Rb2Na3CrO4 (Ibam)
functional: PBE+U
maximum spin magnetic moment on a single atom: 2.850 μB

Zn<sub>5</sub>CoO<sub>6</sub> (P3m1), biaxially strained by +2% in the (0001) plane
functional: PBEsol
maximum spin magnetic moment on a single atom: 2.537 μB
E<sub>strained</sub> − E<sub>unstrained</sub>: 5.967 meV atom⁻¹
mean in-plane stress (negative in compression): 4.081 GPa

inverse Heusler AlCoMn<sub>2</sub> (F-43m)
functional: r²SCAN+rVV10
maximum spin magnetic moment on a single atom: 3.576 μB

Mn<sub>4</sub>KSbO<sub>7</sub> (Cmc2<sub>1</sub>)
functional: PBE+U
maximum spin magnetic moment on a single atom: 4.550 μB